- amorphous BN with sp² bonding, reaction B-N + HBr → B-Br + H-N of one molecule with one B-N bond, after reaction at a single typical 1.44 Å bond, target B originally 3-fold coordinated by N, leaving N 3-fold by B at 110° and 119° to the bond: r2SCAN+rVV10 (remark: the glass is a bond-switching model) B–N distance for the scissile bond (attacked to departing atom) 2.61 Å, d(B–Br) between the attacked atom and the Br from the molecule 1.98 Å, distance between the Br of the molecule and the transferred H 2.74 Å, interatomic distance between the departing N and the migrating H 1.02 Å